* monoclinic LiYO2(010) surface, 12.2 Å film: DFT-PBE conduction band minimum below the vacuum level 1.51 eV
* sodium bismuthide(110) surface (space group No. 225), 13.4 Å film: DFT-r2SCAN conduction band minimum below the vacuum level 3.42 eV
* Sn3S2Se4 (space group R3), sheet, 1 layer: r2SCAN+D3(BJ) (remark: doubtful) conduction band minimum below the vacuum level 5.27 eV
* BaSb2O6 (space group P-31m), (11-20) surface, 10.8 Å film: DFT-PBE conduction band minimum below the vacuum level 4.76 eV